First-principles data

Within r2SCAN+rVV10 on rev-vdW-DF2 geometries, an ordered monolayer of the thiol C11H24S (R-SH → RS* + H*, R = undecyl, H* on a surface anion) on bare monoclinic HfO2(001) (remark: this kind of calculation missed its lab check; at one density or more, includes a rearrangement of the surface) is found to have a more stable of the coverages 2.53 and 3.79 by energy per molecule of 3.79 molecules/nm².
An ordered monolayer of the phosphonic acid C18H39O3P (R-PO(OH)2 → RPO3H* + ½ H2, R = octadecyl) on pristine (111) facet of Cu was studied in rev-vdW-DF2 (remark: this kind of calculation missed its lab check), where its grafting density σ with minimum energy per molecule (σ = 3.64, 4.55 or 5.21) equals 5.21 molecules/nm².